First-principles data

Compound	Case	Theory	Remark	RA [fΩ m²]	Mean electron reflectivity [%]	Landauer conductance divided by cross-sectional area [×10¹⁵ S/m²]
θ-CuAl2(110)/O (3.3 nm⁻²)/θ-CuAl2(110) junction with Al termination below and Al2 termination above	lower layer first, close-packed rows parallel	PBEsol + Landauer transport	the same calculation in r2SCAN missed its lab check on sharp joins of pure metals; an idealized interface	0.454	29.5	0.6507